Simulation summary

r2SCAN+rVV10 gives GeSiAs2 (space group P63/mmc) a calculated band gap Eg of 0.0 eV.